- tetragonal F2Fe2OS2Sr2 (I4/mmm), at 300 kelvin: r²SCAN phonon frequency at 50% of cumulative κ_lat (grain size 100 nm) 83 cm⁻¹, phonon frequency at 90% of cumulative κ_lat (grain size 100 nm) 259 cm⁻¹